r2SCAN+rVV10 predicts that Im-3m V(100) on Fm-3m VN(100) has an ideal work of separation (W_sep) of 5.24 J/m2, a minimum distance across the interface d_min of 1.89 Å and a contact potential of 0.303 eV.

r2SCAN+rVV10 gives Pm-3m SmRh(110) on R-3m TlBiTe2(10-14) (remark: this method failed a lab check: work of separation) an ideal work of separation (W_sep) of 1.68 J/m2.

r2SCAN+rVV10 with HSE06 band edges predicts that Pd(001) on La2SiO5(−101) (X1 oxyorthosilicate structure) has an electron Schottky barrier of 3.33 eV.

r2SCAN+rVV10 predicts that R-3m Bi3Se4(0001) on P63mc ZnS(10-10) [4H polytype], fit 3 has a minimum distance across the interface d_min of 2.63 Å and an interface dipole barrier of -0.647 eV.

r2SCAN+rVV10 gives Ru(0001) on a Na₂S(111) substrate (remark: this method failed a lab check: work of separation) an ideal work of separation (W_sep) of 0.569 J/m2.

a dielectric-dependent hybrid with spin–orbit coupling gives β-In₀.₅Al₁.₅O₃/β-Al₀.₂₅In₀.₅Ga₁.₂₅O₃, (010) orientation, at the in-plane lattice constant of β-Ga₂O₃ (remark: this method failed a lab check: barrier for holes) a ΔE_v (β-In0.5Al1.5O3 relative to β-Al0.25In0.5Ga1.25O3) of -0.382 eV.

r2SCAN+rVV10 with HSE06 band edges gives Tl(0001) on a WS₂(0001) substrate (remark: this method failed a lab check: a barrier's change between two metals on one substrate) an electron Schottky barrier of 0.356 eV and a hole Schottky barrier of 1.15 eV.

r2SCAN+rVV10 with HSE06 band edges predicts that the Fe(110)/1L HfS₂ junction (remark: this method failed a lab check: a barrier's change between two contacts, against spectra) has an electron Schottky barrier of 0.341 eV and a hole Schottky barrier of 1.71 eV.

r2SCAN+rVV10 with HSE06 band edges gives CaTe(100)/t-ZrO₂(001) a ΔE_v (CaTe relative to ZrO₂) of 3.90 eV and a ΔE_c (CaTe relative to ZrO₂) of 0.236 eV.

r2SCAN+rVV10 with HSE06 band edges gives Pb(111) on a ZrGeO₄(112) substrate, fit 2 (remark: this method failed a lab check: a barrier's change between two metals on one substrate) an electron Schottky barrier of 2.58 eV and a hole Schottky barrier of 3.24 eV.

r2SCAN+rVV10 with HSE06 band edges predicts that R-3m Bi3Se4(0001) on F-43m AlSb(111)B (remark: this method failed a lab check: a barrier's change between two metals on one substrate) has an electron Schottky barrier of 1.22 eV and a hole Schottky barrier of 0.332 eV.

r2SCAN+rVV10 gives V(100) on a Sr₂TiO₄(001) substrate, fit 2 (remark: this method failed a lab check: work of separation) an ideal work of separation (W_sep) of 1.44 J/m2.

r2SCAN+rVV10 predicts that Os(0001) on MoN(10−11) (δ-MoN structure) has a separation work of 4.66 J/m2, a work of adhesion (capped at twice the metal surface energy) of 4.66 J/m2, a wetting angle of 73.9 deg and an interface spacing of 1.94 Å.

r2SCAN+rVV10 predicts that TiN(100) on a BaF₂(110) substrate (remark: this method failed a lab check: work of separation) has an ideal work of separation (W_sep) of 0.588 J/m2.

r2SCAN+rVV10 with HSE06 band edges gives F-43m LiAlSi(110) on F-43m GaAs(100), fit 2 a ΔE_v (LiAlSi relative to GaAs) of 0.482 eV.

r2SCAN+rVV10 predicts that Fm-3m Pt(100) on Fm-3m PbS(100) has a minimum distance across the interface d_min of 2.29 Å and an interface dipole barrier of 1.83 eV.

DFT (r2SCAN) gives Fe₅Ni₆Ge (Immm) a minimal coincident interface area (MCIA) with Ge(001) at 2% tolerance of 129 Å² and a strain ε at the optimal simple lattice match with Ge(001) of 11.6 %.

r2SCAN+rVV10 gives PdSi(101) on a Ti₃O(0001) substrate an ideal work of separation (W_sep) of 4.01 J/m2, a minimum distance across the interface d_min of 2.51 Å and a contact potential of 0.173 eV.

r2SCAN+rVV10 gives hexagonal NbN(101̄0) on a NdGaO₃(001) substrate a minimum distance across the interface d_min of 1.97 Å and an interface dipole barrier of 1.43 eV.

r2SCAN+rVV10 predicts that P-31m Ta2N(0001) on P-3m1 Ta2C(0001), fit 2 has an ideal work of separation (W_sep) of 6.46 J/m2, a minimum distance across the interface d_min of 3.00 Å and a contact potential of -0.169 eV.

r2SCAN+rVV10 predicts that MgS(100) on an InNbO₄(110) substrate has an ideal work of separation (W_sep) of 0.861 J/m2, a minimum distance across the interface d_min of 1.92 Å and an interface dipole barrier of -0.132 eV.

DFT (r2SCAN) gives GdCuAs2 (P4/nmm) a net magnetic moment μ of 0.0 μB/atom.

r2SCAN+rVV10 gives V₃B₄(001) on an Ag₂SO₄(001) substrate a minimum distance across the interface d_min of 2.07 Å and an interface dipole barrier of -0.474 eV.

r2SCAN+rVV10 gives AuSn(0001) on a Cu(111) substrate an ideal work of separation (W_sep) of 2.60 J/m2, a minimum distance across the interface d_min of 2.54 Å and a contact potential of -0.204 eV.

r2SCAN+rVV10 gives Fm-3m TiN(100) on P63mc PbI2(0001) [4H polytype] (remark: this method failed a lab check: work of separation) an ideal work of separation (W_sep) of 0.367 J/m2.

r2SCAN+rVV10 gives LiI(100) on a Cu₂CdGeSe₄(001) substrate an ideal work of separation (W_sep) of 0.396 J/m2, a minimum distance across the interface d_min of 2.77 Å and an interface dipole barrier of -0.369 eV.

HSE06 with spin–orbit coupling predicts that Si0.03125Ge0.96875/Si0.28125Ge0.71875 on Si(001) has a ΔE_c (Si₀.₂₈₁₂₅Ge₀.₇₁₈₇₅ relative to Si₀.₀₃₁₂₅Ge₀.₉₆₈₇₅) of -0.116 eV, a ΔE_v (Si₀.₀₃₁₂₅Ge₀.₉₆₈₇₅ relative to Si₀.₂₈₁₂₅Ge₀.₇₁₈₇₅) of 0.264 eV, a computed energy gap of Si₀.₀₃₁₂₅Ge₀.₉₆₈₇₅ of 0.483 eV and a computed energy gap of Si₀.₂₈₁₂₅Ge₀.₇₁₈₇₅ of 0.630 eV.

r2SCAN+rVV10 with HSE06 band edges gives monolayer arsenene on Pt3Sn(111) (remark: this method failed a lab check: a barrier's change between two contacts, against spectra) an electron Schottky barrier of 0.743 eV and a hole Schottky barrier of 1.36 eV.

r2SCAN+rVV10 predicts that Immm Na2PtO2(001) on P42/nmc HfO2(100), fit 3 has an ideal work of separation (W_sep) of 1.13 J/m2, a minimum distance across the interface d_min of 2.15 Å and an interface dipole barrier of -1.51 eV.

r2SCAN+rVV10 with HSE06 band edges gives WC(101̄0) on a PdF₄(010) substrate (remark: this method failed a lab check: a barrier's change between two metals on one substrate) an electron Schottky barrier of 0.976 eV and a hole Schottky barrier of 1.98 eV.

r2SCAN+rVV10 predicts that Pm-3m ScPd3(111) on R-3c AlF3(0001), fit 2 (remark: this method failed a lab check: work of separation) has an ideal work of separation (W_sep) of 1.21 J/m2.

r2SCAN+rVV10 predicts that P63/mmc Zr(0001) on P63/mcm Y5Ge3(0001) has an ideal work of separation (W_sep) of 2.76 J/m2, a minimum distance across the interface d_min of 2.88 Å and a contact potential of 0.707 eV.